Compound & Case & Theory & Remark & Result \\
\hline
N absorbed interstitially just beneath the RuAl(110) surface with Al/Ru termination & energetically most favourable site up to 2.15 Å into the slab, at 1.3 N atoms per square nanometre & rev-vdW-DF2 & this method missed its lab check on pure metals & absorption energy (N taken from gaseous NH3 minus 3/2 H2, negative if exothermic) 1.08 eV; energy relative to N on the surface 1.18 eV \\
subsurface H interstitial in W(100) & H coverage of 1.2 atoms/nm², most favorable site 2.15 to 4.3 Å beneath the surface & r2SCAN+rVV10 on rescaled rev-vdW-DF2 geometries & - & absorption energy (H taken from gaseous ½ H2, negative if exothermic) 0.80 eV \\
subsurface N interstitial at the Rh(211) stepped surface & N coverage of 1.4 atoms/nm², most favorable site 2.15 to 4.3 Å beneath the surface & r2SCAN+rVV10 on rescaled rev-vdW-DF2 geometries & the same calculation in rev-vdW-DF2 missed its lab check on pure metals; the slab may have a lower magnetic state & absorption energy (N taken from gaseous NH3 minus 3/2 H2, negative if exothermic) 2.63 eV; energy relative to N on the surface 2.50 eV \\
sub-surface interstitial B below Ni(100) in its ferromagnetic state & energetically most favourable site up to 2.15 Å into the slab, at 1.8 B atoms per square nanometre & rev-vdW-DF2 & this method missed its lab check on pure metals; a host atom moved far off its site & absorption energy (B taken from gaseous BH3 minus 3/2 H2, negative if exothermic) -1.45 eV; energy relative to B on the surface 0.33 eV \\
subsurface P interstitial at the Ir(211) stepped surface & energetically most favourable site up to 2.15 Å into the slab, at 1.4 P atoms per square nanometre & BEEF-vdW on rescaled rev-vdW-DF2 geometries & the same calculation in rev-vdW-DF2 missed its lab check on pure metals; a host atom moved far off its site; metastable, as a structure with a displaced host atom lies lower & absorption energy (P taken from gaseous PH3 minus 3/2 H2, negative if exothermic) 0.01 eV; energy relative to P on the surface 2.56 eV \\
subsurface interstitial B under the Si-terminated tetragonal WSi2(112) surface & 1.2 B atoms/nm², most stable site 2.15 to 4.3 Å deep & r2SCAN+rVV10 on rescaled rev-vdW-DF2 geometries & the same calculation in rev-vdW-DF2 missed its lab check on pure metals & absorption energy (B taken from gaseous BH3 minus 3/2 H2, negative if exothermic) -0.11 eV \\
subsurface H interstitial in Ru(10$\bar{1}$1) & H coverage of 1.5 atoms/nm², most favorable site 2.15 to 4.3 Å beneath the surface & BEEF-vdW on rescaled rev-vdW-DF2 geometries & - & absorption energy (H taken from gaseous ½ H2, negative if exothermic) 0.47 eV \\
O at a subsurface interstitial site of Sc-terminated ScSi(010) & axis convention c < a < b, Γ_O = 1.7 nm⁻², preferred site between 2.15 and 4.3 Å deep & RPBE on rescaled rev-vdW-DF2 geometries & the same calculation in rev-vdW-DF2 missed its lab check on pure metals; run without spin, though it may be magnetic & absorption energy (O taken from gaseous H2O minus H2, negative if exothermic) -0.74 eV; energy relative to O on the surface 0.48 eV \\